formula; system; method; remark; initial-state ΔEB(Si 2p), defective minus perfect crystal, for a single atom 2.9 Å from the defect centre (lower signed value of 2 site types there) [eV]; Si 2p BE shift vs. defect-free bulk in the initial-state approximation (single atom 2.9 Å from the defect centre, higher-valued of 2 environments at this distance) [eV]; initial-state Si 2p core-level binding energy shift relative to the pristine crystal for an atom 3.3 Å from the defect center [eV]; mean initial-state Si 2p binding energy shift of 3 atoms at 3.7 Å from the defect centre, relative to the pristine crystal [eV]
4H-silicon carbide; Sc substituting for Si paired with Cl substituting for C (Sc_Si–Cl_C), 4H, q = 0, sites: C (4 Si at 1.89 Å) and Si (4 C at 1.88–1.89 Å); r²SCAN; "such values missed their lab check; the frozen core may make Si's shifts 10 to 20% too large"; 0.94; 1.00; -0.80; 0.02